Simulation summary

gas-phase dissociation NbPhCl4 → NbPhCl3 + Cl
functional: r²SCAN-D4//ωB97X-D3(BJ)
remark: not checked against measurements
bond dissociation energy at 0 K: 3.34 eV

gas-phase dissociation SbCl2(OtBu) → SbCl(OtBu) + Cl
functional: ωB97M-V//ωB97X-D3(BJ)
remark: not checked against measurements
bond dissociation energy at 0 K: 3.49 eV

unimolecular decomposition of PCl₂(NiPr₂)(g) to PCl(NiPr₂)(g) and Cl(g)
functional: B2GP-PLYP-D3(BJ)//ωB97X-D3(BJ)
remark: not checked against measurements
bond dissociation energy at 0 K: 3.45 eV

unimolecular decomposition of WCl₅(SH)(g) to WCl₄(SH)(g) and Cl(g)
functional: CCSD(T)//ωB97X-D3(BJ)
remark: not checked against measurements; some of this molecule's thresholds have a large triples correction
bond dissociation energy at 0 K: 1.81 eV

reaction V(NCO)₄(g) → V(NCO)₃(g) + NCO(g)
functional: ωB97M-V//ωB97X-D3(BJ)
remark: not checked against measurements; a structure keeps a stray imaginary mode
bond dissociation energy at 0 K: 3.05 eV

the gas-phase dissociation triaz → (CH3)2CHNNNC(CH3)2 + H, parent molecule: the neutral radical of the 1,3-diisopropyltriazenido ligand
functional: CCSD(T)//ωB97X-D3(BJ)
remark: not checked against measurements
bond dissociation energy at 0 K: 1.45 eV